Calculated properties

Compound, Symmetry, Case, Theory, Remark, Work function [eV]
trigonal SSeTi, P3m1, "2D sheet, 3 layers", PBE+D3(BJ), doubtful, 5.52